formula; space group; system; functional; remark; result
Ir₄CoAl₅; P4/mmm, tetragonal; -; DFT-LDA; -; "DOS near EF (about ±0.2 eV) 0.253 states/eV per atom; maximum local spin moment 0.000 μ_B"
Mo₃As; Pm3̄n, cubic; -; SOGGA; doubtful; DOS near EF (about ±0.2 eV) 0.549 states/eV per atom
Ti₂Nb₃Ru₅; P4/mmm, tetragonal; sheared by +3% between the [001] and [110] axes; AM05; -; DOS near EF (about ±0.2 eV) 0.926 states/eV per atom
WTa₂S₄Se₂; P6̄m2, hexagonal; under biaxial strain of -1.5% in the (0001) plane; rev-vdW-DF2; -; "DOS near EF (about ±0.2 eV) 0.572 states/eV per atom; strain energy Es 7.253 meV per atom; average in-plane stress (σxx + σyy)/2 (tensile > 0) -3.770 GPa"
NiSi (nickel monosilicide); Pmmn, orthorhombic; sheared by +2.25% between the [001] and [010] axes; DFT (PBEsol); -; "DOS near EF (about ±0.2 eV) 0.279 states/eV per atom; average vF 5.886 10⁵ m/s; strain energy Es 2.306 meV per atom; shearing stress 2.923 GPa"
NbSiC2; P63mc; -; r2SCAN meta-GGA; -; DOS near EF (about ±0.2 eV) 0.384 states/eV per atom
Co3CuNi4; Cm; -; r2SCAN meta-GGA; -; "DOS near EF (about ±0.2 eV) 0.901 states/eV per atom; electron spin polarization in an energy window around EF -69.20 %; maximum local spin moment 2.005 μ_B"
Y₂Co₄Si₃P; P4mm, tetragonal; (101)-layered antiferromagnetic order; SOGGA; -; "DOS near EF (about ±0.2 eV) 0.656 states/eV per atom; maximum local spin moment 0.000 μ_B; total energy with respect to the ferromagnetically initialised solution 1.25 meV per Co atom"
Ti₅WMn₄; P4/mmm, tetragonal; 4 GPa; DFT (PBEsol); -; "DOS near EF (about ±0.2 eV) 1.123 states/eV per atom; modulus of rigidity (Hill average) 58.42 GPa; E_VRH 160.8 GPa; C11 338.7 GPa; C12 158.2 GPa; C13 159.7 GPa"
TaSi3CGe3; P3m1; -; GFN1-xTB (tight binding); -; "DOS near EF (about ±0.2 eV) 0.414 states/eV per atom; modulus of rigidity (Hill average) 35.84 GPa; E_VRH 95.02 GPa; C11 143.4 GPa; C12 73.38 GPa; C13 49.09 GPa"
MnFe8Pt; Cmmm; -; DFT (PBEsol); -; "DOS near EF (about ±0.2 eV) 0.912 states/eV per atom; electron spin polarization in an energy window around EF 33.85 %; maximum local spin moment 2.907 μ_B"
Hf₂NbTl; Cmcm, orthorhombic; -; r²SCAN+SOC; -; DOS near EF (about ±0.2 eV) 0.829 states/eV per atom